DFT results

[r²SCAN] Zr6MnAl2 (P-62m, hexagonal): mean atomic volume = 21 Å^3/atom
[r²SCAN+rVV10] BiClF2 (Cmcm): splitting of the top two valence bands = 0.00 eV